Computed values

Calculations on Ca$_2$YbTaO$_6$ [Pc] with r2SCAN meta-GGA yield an energy of formation of -3.34 eV per atom.